trigonal Cu2TmDyO4 in P-3m1 by r2SCAN -> hole mass (in the ab plane) 2.5 m_e, hole mass (along c) 12 m_e